Computed values

| compound | space group | case | functional | surface energy [J/m²] |
|---|---|---|---|---|
| orthorhombic intermetallic Li4SrCu2 | No. 65 | (001) facet | r²SCAN | 0.64 |
| trigonal Ti3NbAl2C2 (titanium niobium aluminum carbide) | No. 156 | (10-11) facet | GGA-PBEsol | 2.45 |
| orthorhombic Pb23MgO24 (lead magnesium oxide) | No. 38 | (011) facet | r2SCAN+rVV10 | 0.46 |
| Ag8Cd16Ga7AlS32 | Cm | (100) surface | r²SCAN | 0.41 |
| Y2Al3Si | R-3m | (21-31) surface | r²SCAN | 1.38 |
| cubic GdRhTe (gadolinium rhodium telluride) | No. 216 | (110) facet | r2SCAN+rVV10 | 1.16 |
| Nb3Te2 | I4/mmm | (001) surface | vdW-DF3-opt2 | 0.24 |
| thortveitite-type O7V2Zn2 | - | (110) facet | r2SCAN+rVV10 | 0.67 |
| monoclinic Cu2GeS3 | Cc | (110) surface | r²SCAN | 0.44 |
| triclinic CaSn2F6 (calcium tin fluoride) | No. 2 | (012) facet | r2SCAN+rVV10 | 0.31 |
| pyrochlore Ir2La2O7 | - | (110) facet | GGA-PBEsol | 1.20 |
| cubic intermetallic TaNb6In | No. 200 | (201) facet | r²SCAN | 2.37 |